Simulation summary

Calculations on ordered EuGa0.5Al1.5 in R-3m (-2.25% biaxial strain in the (0001) plane) with DFT-r2SCAN yield a computed band gap of 0.00 eV.